Computed values

With r2SCAN+D3(BJ), we obtain for C₂₅H₂₃NSe in C2 (remark: doubtful: it includes the strain energy of another functional's geometry) an E_f of 0.0 eV per atom.
Calculations on Ba₂La₂O₅ in P4/mmm with SevenNet-0 (machine-learned potential) yield an E_f of -2.9 eV per atom.